Calculations on TaGe (I4$_{1}$md) with r2SCAN yield a density of 11.83 g/cm³, a mean distance to the nearest neighbour of 2.611 Å, a lattice constant a of 3.454 Å, a lattice constant c of 11.94 Å and a mean distance from the Ge site to its 6 nearest neighbours of 2.636 Å.
Calculations on KTlAu$_{4}$Nb$_{2}$S$_{8}$ (Pm) with PBEsol yield a density of 5.875 g/cm³, a mean distance to the nearest neighbour of 2.459 Å, a lattice constant a of 5.776 Å, a lattice constant b of 8.001 Å, a lattice constant c of 9.284 Å and a β of the conventional cell of 103.9 °.
With r2SCAN, we obtain for Hf$_{2}$Ti$_{2}$O (P4/mmm) a density of 9.676 g/cm³, a mean distance to the nearest neighbour of 2.322 Å, a lattice constant a of 4.254 Å, a lattice constant c of 4.444 Å and a mean distance from the Ti site to its 2 nearest neighbours of 2.127 Å.
Calculations on K$_{2}$TiCl$_{2}$I$_{4}$ (C2/m) with r2SCAN yield a density of 3.626 g/cm³, a mean distance to the nearest neighbour of 2.741 Å, a lattice constant a of 12.75 Å, a lattice constant b of 8.067 Å, a lattice constant c of 8.038 Å and a β of the conventional cell of 128.7 °.
With r2SCAN, we obtain for Ga7AlAs7P (R3m) a density of 4.950 g/cm³, a mean distance to the nearest neighbour of 2.435 Å, a lattice constant a of 3.989 Å, a lattice constant c of 78.16 Å and a mean distance from the P site to its 4 nearest neighbours of 2.405 Å.
With HSE06, we obtain for K$_{4}$PtP$_{2}$S$_{8}$ (P$\bar{1}$) a density of 2.685 g/cm³, a mean distance to the nearest neighbour of 2.363 Å, a lattice constant a of 6.482 Å, a lattice constant b of 7.044 Å, a lattice constant c of 9.168 Å and a mean distance from the Pt site to its 4 nearest neighbours of 2.334 Å.
With r2SCAN, we obtain for In4AlN2P3 (R3m) a density of 4.966 g/cm³, a mean distance to the nearest neighbour of 2.245 Å, a lattice constant a of 3.850 Å, a lattice constant c of 47.46 Å and a mean distance from the P site to its 4 nearest neighbours of 2.460 Å.
Calculations on TaVGe (Fmmm) with r2SCAN yield a density of 10.83 g/cm³, a mean distance to the nearest neighbour of 2.556 Å, a lattice constant a of 5.178 Å, a lattice constant b of 8.345 Å, a lattice constant c of 8.648 Å and a mean distance from the V site to its 15 nearest neighbours of 2.995 Å.
With r2SCAN, we obtain for Zr$_{3}$TiV$_{4}$Ge$_{4}$ (I4mm) a density of 6.876 g/cm³, a mean distance to the nearest neighbour of 2.628 Å, a lattice constant a of 5.207 Å, a lattice constant c of 14.53 Å and a mean distance from the Ti site to its 5 nearest neighbours of 2.741 Å.
With r2SCAN, we obtain for Al6P2AsSb3 (P3m1) a density of 3.646 g/cm³, a mean distance to the nearest neighbour of 2.491 Å, a lattice constant a of 4.142 Å, a lattice constant c of 20.36 Å and a mean distance from the Al site to its 4 nearest neighbours of 2.542 Å.
With r2SCAN, we obtain for InBiS$_{2}$ (R3m) a density of 5.804 g/cm³, a mean distance to the nearest neighbour of 2.838 Å, a lattice constant a of 4.031 Å, a lattice constant c of 23.66 Å and a mean distance from the S site to its 6 nearest neighbours of 3.073 Å.
With r2SCAN, we obtain for Pb$_{2}$HgSn$_{3}$Se$_{6}$ (C2/m) a density of 7.094 g/cm³, a lattice constant b of 4.334 Å, a lattice constant c of 8.743 Å, a β of the conventional cell of 105.8 ° and a mean distance from the Hg site to its 6 nearest neighbours of 2.983 Å.